formula, space group, case, theory, remark, result
ordered Sn0.5Ge0.25Si0.25, "P3m1, no. 156", [0001] axis strained uniaxially by +2%, PBEsol, -, average DOS within approximately ±0.2 eV of the Fermi level 0.264 states/eV per atom
MgCd2O3, P-3m1, +1% biaxial strain in the (0001) plane, MACE-MPA-0 (machine-learned potential), -, min. optical phonon freq. at Γ (imag. as negative) 87.58 1/cm
BaSb2Te4, -, nanosheet, PBEsol, -, ionization potential (IP) 5.35 eV
ordered Sr0.5Ca0.5RuO3, "Imm2, no. 44", [100] axis strained uniaxially by -1.5%, PBEsol, -, V/N 11.5 Å3/atom
Nb3TiO8, P-43m, -, MACE-MPA-0 (machine-learned potential), without LO-TO splitting, highest optical phonon frequency at Γ 616 1/cm
HfZrCrN3, P3m1, +1.5% uniaxial strain along [1-100], HSE06, -, calculated band gap 0.00 eV
LiY3Pd2Hg2, "R-3m, no. 166", -, PET-OMat-S (machine-learned potential), -, V/N 24.6 Å3/atom
defect chalcopyrite CdAl2Te4, "I-4, no. 82", [100] axis strained uniaxially by +2%, GLLB-SC, -, calculated band gap 2.62 eV